First-principles data

We ran GGA-PBEsol on As2Cl2CrZn3 [#35] (+4.5% shear strain between [010] and [001]) and found that its ⟨d_NN⟩ is 2.427 angstrom, its minimum first-shell coordination distance d_min of Cr is 2.438 angstrom and its longest Cr–X distance (X = first-shell neighbor) is 2.822 angstrom.

We ran r²SCAN on C2MoSi [#160] and found that its computed electronic band gap is 0.00 eV.

We ran GGA-PBE on Al3P2As [Pmm2] (+3.6% shear strain between [001] and [100]) and found that its ⟨d_NN⟩ is 2.392 angstrom, its minimum first-shell coordination distance d_min of P is 2.376 angstrom and its longest P–X distance (X = first-shell neighbor) is 2.420 angstrom.

When F4Sn [#139] is calculated with PBE+D3(BJ), the static k value is 8.5.

We ran PBE+D3(BJ) on SbSe4V [#194] (-2.4% biaxial strain in the (0001) plane) and found that its magnetic moment is 0.15 μ_B/atom.

We ran DFT-LDA on a 2D form of BiSbSeTe2 and found that its computed electronic band gap is 0.90 eV.

When InAlSb2 [P3m1] (on the lattice of GaAlSb2) is calculated with GGA-PBEsol (remark: without LO-TO splitting), the highest Γ-point phonon frequency is 338 cm-1.

When Ti2P4Te [P-6m2] is calculated with PET-MAD-S 1.6 (machine-learned potential), the volume per atom is 24.5 Å³/atom.

We ran HSE06@PBE on Li3TaNb2O9 [Cm] and found that its computed minimum direct band gap is 4.964 eV.

We ran CHGNet 0.3.0 (machine-learned potential) on LaNi3 [#166] (-1% biaxial strain in the (0001) plane) and found that its strain energy is 1.505 meV/atom and its mean in-plane stress σ_∥ (positive = tensile) is -1.615 GPa.

When TaWMoP3 [Cm] is calculated with LAK (remark: doubtful: it includes the strain energy of another functional's geometry), the formation energy per atom is -0.61 eV/atom.

When Ag2Cu3NiSn2 [#160] is calculated with MACE-MPA-0 (machine-learned potential) (remark: without LO-TO splitting), the highest Γ-point phonon frequency is 181 cm-1.